Calculated properties

Hf0.5Zr0.5O2:La,Mo (12.5 and 6.25 cat%, respectively) in the monoclinic P21/c phase, 0 GPa, Hf13Zr13La4Mo2O64 quasirandom supercell, single configuration
functional: r²SCAN+rVV10
remark: not checked against measurements; the monoclinic phase is strongly distorted
energy relative to the polar Pca21 phase: -17.3 meV per formula unit

Hf0.5Zr0.5O2 + 3.12 at.% Si + 3.12 at.% Ce (cation basis), orthorhombic Pbca, antipolar, 0 GPa, Hf15Zr15SiCeO64 quasirandom supercell, single configuration
functional: r²SCAN+rVV10
remark: not checked against measurements
energy relative to the polar Pca21 phase: 4.3 meV per formula unit

monoclinic (P21/c) ZrO2 with La on 3.12% of the cation sites and V on 3.12% of the cation sites, stress-free, one quasi-random Zr30LaVO64 cell
functional: HSE06 on r²SCAN+rVV10 geometries
remark: not checked against measurements
energy relative to the polar Pca21 phase: -48.0 meV per formula unit

non-polar orthorhombic (Pbcn) Hf0.5Zr0.5O2 with Sc on 3.12% of the cation sites and F on 1.56% of the anion sites, stress-free, one quasi-random Zr16Hf15ScO63F cell
functional: HSE06 on r²SCAN+rVV10 geometries
remark: not checked against measurements
energy relative to the polar Pca21 phase: 23.5 meV per formula unit

Ca/Nb co-doped orthorhombic Pbcn HfO2 with 6.25% Ca and 12.5% Nb on the cation sites, 0 GPa, Hf26Nb4Ca2O64 quasirandom supercell, single configuration
functional: HSE06 on r²SCAN+rVV10 geometries
remark: not checked against measurements
energy relative to the polar Pca21 phase: -7.4 meV per formula unit

cation-anion co-doped m-ZrO2 (P21/c), La on 6.25% of cation sites, H on 3.12% of anion sites, 0 GPa, Zr30La2O62H2 quasirandom supercell, single configuration
functional: HSE06 on r²SCAN+rVV10 geometries
remark: not checked against measurements
energy relative to the polar Pca21 phase: -33.5 meV per formula unit

cation-anion co-doped m-ZrO2 (P21/c), Al on 3.12% of cation sites, Cl on 1.56% of anion sites, 0 GPa, Zr31AlO63Cl quasirandom supercell, single configuration
functional: HSE06 on r²SCAN+rVV10 geometries
remark: not checked against measurements
energy relative to the polar Pca21 phase: -59.4 meV per formula unit

monoclinic (P21/c) ZrO2 with Y on 3.12% of the cation sites and Cl on 1.56% of the anion sites, stress-free, one quasi-random Zr31YO63Cl cell
functional: DFT-r2SCAN
remark: not checked against measurements
energy relative to the polar Pca21 phase: -52.1 meV per formula unit